Simulation summary

[rev-vdW-DF2] δ-GaSe (P63mc), sheet, 1 layer: ΔE_f = -0.52 eV atom⁻¹